DFT results

We ran rev-vdW-DF2 on Ag substituting for Al at the coincidence interface of Al-terminated θ-CuAl2(001) with two sheets of graphene (one solute atom per 1.08 nm², matched at 3:20 surface cells, rotated by 15°, graphene strained by 3.5% and -0.4%) (remark: not checked against measurements; an idealized interface, with no sites tried inside the graphene) and found that its lowest segregation energy, referenced to a substitutional site in bulk CuAl2 (negative values favour segregation) is -0.24 eV. We ran optB88-vdW//rev-vdW-DF2 on the reaction Si2H6* + Cl* -> SiH3SiH2* + HCl* on silicon-terminated TaSi2(10-12) precovered with 9.2 Cl/nm² (1.53 nm² cell) (remark: the same calculation in rev-vdW-DF2 missed its lab check on clean surfaces' barriers; the surface itself rearranges; the layer rearranges into a lower form than its reference; it may split as it lands; the layer rearranges into a higher form than its reference, and a lower one may exist; an adsorbed state may be short-lived; the layer has a lower arrangement that the search missed; the barrier may be too high, as the path starts above the reactants' lowest state; may include a further rebuilding of the surface; the layer is metastable) and found that its barrier height from the separately adsorbed reactants is 2.98 eV.